Calculated properties

Task: estimate the transition-state theory with Eckart tunneling on ωB97M-V//ωB97X-D3(BJ) result for the protolysis WOF4 + (CH3)2NNH2 → WO(CH3N(CH3)NH)F3 + HF (gas phase) (remark: this method missed its lab check on rates; overstated, as the saddle lies below the reactants).
Answer: log10 of the reaction probability per collision (100 °C, high-pressure limit) -4.6, log10 of the reaction probability per collision (200 °C, high-pressure limit) -5.0, log10 of the reaction probability per collision (300 °C, high-pressure limit) -5.2 and log10 of the reaction probability per collision (400 °C, high-pressure limit) -5.3